Compound & Theory & Rh-Cl separation at the saddle point for the dissociating bond [Å] & Length of the forming Cl-B bond in the transition state [Å] & Imaginary frequency of the transition state (magnitude, rigid slab) [1/cm] & Transition-state net Bader charge of the adsorbate [e] & ZPE correction to the forward barrier [eV] \\
\hline
the reaction RhCl(CO)2* + B* → Rh(CO)2* + BCl* on Rh(100) & rev-vdW-DF2 & 2.37 & 2.43 & 136 & -0.40 & -0.04 \\